DFT results

When cubic In2O3 (space group Ia-3) in which Mn replaces 3.12% of the In atoms (9.5×10²⁰ cm⁻³) (uncharged dopants in a regular array, each next to 6 oxygen atoms, r2SCAN lattice as before doping, point symmetry 2 at the dopant, SOC ignored) is calculated with LAK on r²SCAN geometries (remark: not checked against measurements; another form is close in energy, and other methods may prefer it), the shift on doping of the lowest level into which the valence band edge splits (majority spin) is -0.048 eV, the spectral weight of the lowest level into which the valence band edge splits (majority spin) is 13 %, the shift on doping of the second-lowest level into which the valence band edge splits (majority spin) is 0.010 eV, the spectral weight of the second-lowest level into which the valence band edge splits (majority spin) is 67 %, the shift on doping of the third-lowest level into which the valence band edge splits (majority spin) is 0.181 eV and the spectral weight of the third-lowest level into which the valence band edge splits (majority spin) is 13 %. We ran r2SCAN on Mg-doped SiGe (F-43m, 7.3×10²⁰ cm⁻³, 3.12% of Ge sites substituted) (ordered alloy phase, periodic dopants in the neutral charge state, undoped r2SCAN lattice vectors, spin-orbit effects omitted) (remark: not checked against measurements; its carriers are neither clearly free nor bound; the valence band edge is ill-defined) and found that its shift on doping of the lowest level into which the valence band edge splits (minority spin) is -0.488 eV, its spectral weight of the lowest level into which the valence band edge splits (minority spin) is 31 %, its shift on doping of the second-lowest level into which the valence band edge splits (minority spin) is 0.361 eV and its spectral weight of the second-lowest level into which the valence band edge splits (minority spin) is 67 %. When heavily selenium-doped In2O3 (Ia-3) with 4.17% oxygen-site substitution (1.9×10²¹ cm⁻³) (without spin-orbit coupling, periodic arrangement of neutral dopant atoms, undoped bulk r2SCAN cell dimensions) is calculated with TASK on r²SCAN geometries (remark: not checked against measurements), the shift on doping of the lowest level into which the valence band edge splits is -0.155 eV, the spectral weight of the lowest level into which the valence band edge splits is 11 %, the shift on doping of the second-lowest level into which the valence band edge splits is -0.106 eV, the spectral weight of the second-lowest level into which the valence band edge splits is 8 %, the shift on doping of the third-lowest level into which the valence band edge splits is -0.005 eV and the spectral weight of the third-lowest level into which the valence band edge splits is 61 %. When Zn2SnO4 (P4122) with F at 3.1×10²¹ cm⁻³ on 6.25% of O sites (periodic neutral doping, mixed 3 Zn / 1 Sn neighbour shell, cell fixed at the r2SCAN lattice of the undoped host, site symmetry 1, no SOC) is calculated with LAK on r²SCAN geometries (remark: not checked against measurements; another form is close in energy, and other methods may prefer it), the shift on doping of the lowest level into which the valence band edge splits is -0.051 eV, the spectral weight of the lowest level into which the valence band edge splits is 43 %, the shift on doping of the second-lowest level into which the valence band edge splits is 0.054 eV and the spectral weight of the second-lowest level into which the valence band edge splits is 32 %.